At the PBEsol+DMFT level, MgZrMn₄ (F4̄3m) shows a largest persistent d-electron local moment in the paramagnet of 0.830 Bohr magnetons, a largest instantaneous d-shell moment m_inst of 2.231 Bohr magnetons and a quasiparticle mass enhancement factor m*/mb of 1.977. At the PBEsol+DMFT level, PtPdTe₃S (P3m1) shows a largest persistent d-electron local moment in the paramagnet of 0.056 Bohr magnetons, a largest instantaneous d-shell moment m_inst of 0.891 Bohr magnetons and a quasiparticle mass enhancement factor m*/mb of 1.025. According to PBEsol+DMFT, Cs₂FeCdC₆N₆ (Fm3̄m) has a largest persistent d-electron local moment in the paramagnet of 0.013 Bohr magnetons and a largest instantaneous d-shell moment m_inst of 1.407 Bohr magnetons. According to PBEsol+DMFT, RuS₂ (P4₂/mnm) has a largest persistent d-electron local moment in the paramagnet of 0.060 Bohr magnetons, a largest instantaneous d-shell moment m_inst of 1.472 Bohr magnetons and a quasiparticle mass enhancement factor m*/mb of 1.081. According to PBEsol+DMFT, TaVW₂ (Imm2) has a largest persistent d-electron local moment in the paramagnet of 0.220 Bohr magnetons, a largest instantaneous d-shell moment m_inst of 1.819 Bohr magnetons and a quasiparticle mass enhancement factor m*/mb of 1.111. According to PBEsol+DMFT, NbSn (P213) has a largest persistent d-electron local moment in the paramagnet of 0.109 Bohr magnetons, a largest instantaneous d-shell moment m_inst of 1.771 Bohr magnetons and a quasiparticle mass enhancement factor m*/mb of 1.120. According to PBEsol+DMFT, TaMoB₂ (C2) has a largest persistent d-electron local moment in the paramagnet of 0.090 Bohr magnetons, a largest instantaneous d-shell moment m_inst of 1.706 Bohr magnetons and a quasiparticle mass enhancement factor m*/mb of 1.043. At the PBEsol+DMFT level, inverse Heusler Fe₂CoGa shows a largest persistent d-electron local moment in the paramagnet of 2.442 Bohr magnetons and a largest instantaneous d-shell moment m_inst of 2.689 Bohr magnetons. According to PBEsol+DMFT, D019 Fe3Sn (P63/mmc) (+1% uniaxial strain along [1-100]) has a largest persistent d-electron local moment in the paramagnet of 1.912 Bohr magnetons, a largest instantaneous d-shell moment m_inst of 2.396 Bohr magnetons and a quasiparticle mass enhancement factor m*/mb of 5.140. At the PBEsol+DMFT level, InRhF₆ (R3̄) shows a largest persistent d-electron local moment in the paramagnet of 0.025 Bohr magnetons and a largest instantaneous d-shell moment m_inst of 0.779 Bohr magnetons. According to PBEsol+DMFT, FeNiP (P-62m) has a largest persistent d-electron local moment in the paramagnet of 1.163 Bohr magnetons, a largest instantaneous d-shell moment m_inst of 2.028 Bohr magnetons and a quasiparticle mass enhancement factor m*/mb of 2.755. According to PBEsol+DMFT, Pb₂Fe₂OS₂F₂ (I4/mmm) (at 4 GPa) has a largest persistent d-electron local moment in the paramagnet of 3.759 Bohr magnetons and a largest instantaneous d-shell moment m_inst of 3.795 Bohr magnetons. According to PBEsol+DMFT, HfCoGe₂ (P4/nmm) has a largest persistent d-electron local moment in the paramagnet of 0.197 Bohr magnetons, a largest instantaneous d-shell moment m_inst of 1.407 Bohr magnetons and a quasiparticle mass enhancement factor m*/mb of 1.248. At the PBEsol+DMFT level, NiCu (C2/m) shows a largest persistent d-electron local moment in the paramagnet of 0.246 Bohr magnetons, a largest instantaneous d-shell moment m_inst of 1.003 Bohr magnetons and a quasiparticle mass enhancement factor m*/mb of 1.993. At the PBEsol+DMFT level, Zr₂TiSi₆ (C222) shows a largest persistent d-electron local moment in the paramagnet of 0.107 Bohr magnetons, a largest instantaneous d-shell moment m_inst of 1.621 Bohr magnetons and a quasiparticle mass enhancement factor m*/mb of 1.041. According to PBEsol+DMFT, TiV₄W (F4̄3m) has a largest persistent d-electron local moment in the paramagnet of 0.191 Bohr magnetons, a largest instantaneous d-shell moment m_inst of 1.872 Bohr magnetons and a quasiparticle mass enhancement factor m*/mb of 1.179. At the PBEsol+DMFT level, Ca₂MnO₃ (Immm) (on the lattice of Ca2CuO3) shows a largest persistent d-electron local moment in the paramagnet of 4.094 Bohr magnetons and a largest instantaneous d-shell moment m_inst of 4.201 Bohr magnetons. According to PBEsol+DMFT, SrRu₂GeAs (I4mm) has a largest persistent d-electron local moment in the paramagnet of 0.088 Bohr magnetons, a largest instantaneous d-shell moment m_inst of 1.439 Bohr magnetons and a quasiparticle mass enhancement factor m*/mb of 1.125. At the PBEsol+DMFT level, MgNi₂P₂ (Fmmm) shows a largest persistent d-electron local moment in the paramagnet of 0.044 Bohr magnetons, a largest instantaneous d-shell moment m_inst of 0.952 Bohr magnetons and a quasiparticle mass enhancement factor m*/mb of 1.166. At the PBEsol+DMFT level, cubic TiAl₃ (-0.5% biaxial strain in the (001) plane) shows a largest persistent d-electron local moment in the paramagnet of 0.161 Bohr magnetons, a largest instantaneous d-shell moment m_inst of 1.654 Bohr magnetons and a quasiparticle mass enhancement factor m*/mb of 1.127. At the PBEsol+DMFT level, AlNb₄ (I4/m) (on the lattice of AlW4) shows a largest persistent d-electron local moment in the paramagnet of 0.069 Bohr magnetons, a largest instantaneous d-shell moment m_inst of 1.726 Bohr magnetons and a quasiparticle mass enhancement factor m*/mb of 1.094. According to PBEsol+DMFT, NbTa₂C₃ (C2/m) has a largest persistent d-electron local moment in the paramagnet of 0.069 Bohr magnetons, a largest instantaneous d-shell moment m_inst of 1.656 Bohr magnetons and a quasiparticle mass enhancement factor m*/mb of 1.026. According to PBEsol+DMFT, K₂TlVSe₄ (I4̄2m) has a largest persistent d-electron local moment in the paramagnet of 0.012 Bohr magnetons and a largest instantaneous d-shell moment m_inst of 1.738 Bohr magnetons. According to PBEsol+DMFT, Ti₂VAlN₂ (Imm2) has a largest persistent d-electron local moment in the paramagnet of 0.351 Bohr magnetons, a largest instantaneous d-shell moment m_inst of 1.932 Bohr magnetons and a quasiparticle mass enhancement factor m*/mb of 1.298.